Computed values

Task: estimate the r2SCAN+U result for RaLa2CoO5 [Immm].
Answer: D_calc 7.45 g/cm3 and energy relative to the most stable decomposition products -27 meV atom⁻¹

Task: estimate the r2SCAN+rVV10 result for GaMnLi4As3 [#59].
Answer: D_calc 3.94 g/cm3 and atomisation energy per atom 3.16 eV atom⁻¹

Task: estimate the r2SCAN+U result for KLaNiO3 [P4/mmm].
Answer: D_calc 5.32 g/cm3, energy relative to the most stable decomposition products 170 meV atom⁻¹ and DOS at the Fermi level 0.22 per eV per atom

Task: estimate the r2SCAN+rVV10 result for ZnOHF [#62].
Answer: D_calc 4.60 g/cm3 and atomisation energy per atom 3.79 eV atom⁻¹

Q: What does PBEsol give for ordered K0.5Na0.5F [#227]?
A: The D_calc is 2.70 g/cm3.

Q: What does r2SCAN give for Pd8Na [#139]?
A: The D_calc is 10.61 g/cm3, the energy relative to the most stable decomposition products is 57 meV atom⁻¹, the atomisation energy per atom is 3.77 eV atom⁻¹ and the DOS at the Fermi level is 1.27 per eV per atom.

Task: estimate the r2SCAN+rVV10 result for NaCl-type BiGd.
Answer: D_calc 9.52 g/cm3, energy relative to the most stable decomposition products -192 meV atom⁻¹, atomisation energy per atom 4.52 eV atom⁻¹ and DOS at the Fermi level 0.12 per eV per atom

Q: What does r2SCAN give for AlV2B6 [#166]?
A: The D_calc is 4.44 g/cm3, the energy relative to the most stable decomposition products is 10 meV atom⁻¹, the atomisation energy per atom is 6.09 eV atom⁻¹ and the DOS at the Fermi level is 0.20 per eV per atom.

Q: What does r2SCAN+rVV10 give for CsGeCl3 [#19]?
A: The D_calc is 3.32 g/cm3 and the atomisation energy per atom is 3.34 eV atom⁻¹.
Measurements on CsGeCl3 (hexagonal) find a density of 3.15 g/cm³ (298 K).

Q: What does r2SCAN give for Al4Ba2GeSi3 [#99]?
A: The D_calc is 3.85 g/cm3, the energy relative to the most stable decomposition products is 12 meV atom⁻¹, the atomisation energy per atom is 4.02 eV atom⁻¹ and the DOS at the Fermi level is 0.20 per eV per atom.

Q: What does r2SCAN give for Ru2AcGe2 [#139]?
A: The D_calc is 9.64 g/cm3, the energy relative to the most stable decomposition products is -177 meV atom⁻¹, the atomisation energy per atom is 5.47 eV atom⁻¹ and the DOS at the Fermi level is 0.32 per eV per atom.

Q: What does r2SCAN give for Pb2Rh9Ca5B2 [#187]?
A: The D_calc is 8.25 g/cm3, the energy relative to the most stable decomposition products is -13 meV atom⁻¹, the atomisation energy per atom is 4.87 eV atom⁻¹ and the DOS at the Fermi level is 0.47 per eV per atom.

Q: What does r2SCAN+rVV10 give for Se2Br2 [Aea2]?
A: The D_calc is 4.41 g/cm3, the energy relative to the most stable decomposition products is 1 meV atom⁻¹ and the atomisation energy per atom is 2.19 eV atom⁻¹.

Task: estimate the r2SCAN+rVV10 result for AgTlS [#62].
Answer: D_calc 8.58 g/cm3, energy relative to the most stable decomposition products 3 meV atom⁻¹ and atomisation energy per atom 3.14 eV atom⁻¹

Q: What does r2SCAN give for RuV2N [#194]?
A: The D_calc is 8.10 g/cm3, the atomisation energy per atom is 5.91 eV atom⁻¹ and the DOS at the Fermi level is 0.57 per eV per atom.

Task: estimate the r2SCAN result for Pd2BaGe2 [#139].
Answer: D_calc 7.35 g/cm3, energy relative to the most stable decomposition products 13 meV atom⁻¹, atomisation energy per atom 4.28 eV atom⁻¹ and DOS at the Fermi level 0.55 per eV per atom